- Au$_{4}$ZnIn$_{2}$Sn$_{3}$ [P3m1]: r2SCAN real relative permittivity (n² − k²) at 633 nm -22, imaginary part of the dielectric constant at a wavelength of 633 nm 28